First-principles data

Formula; Symmetry; Theory; Result
monoclinic NaGaSi₂O₆; C2/c; r²SCAN; "κ_lat along the a axis at 300 K from the phonon Boltzmann equation in r2SCAN 6.10 W/mK; lattice contribution to the thermal conductivity along b at 300 K (Boltzmann transport, r2SCAN meta-GGA) 6.11 W/mK; κL,c(300 K) from DFT (r2SCAN) + phonon BTE 9.35 W/mK; thermal-conductivity-weighted median phonon mean free path at 300 K from r2SCAN BTE calculations 32.0 nm; direction-averaged phonon thermal conductivity of the isotopically pure crystal at 300 K from the Boltzmann transport equation with r2SCAN 7.29 W/mK; proportion of heat-carrying phonon scattering due to four-phonon interactions in an r2SCAN BTE calculation at 300 K 7.0 %"
beta-Na₂U₂O₇; -; r²SCAN; bulk modulus B 71 GPa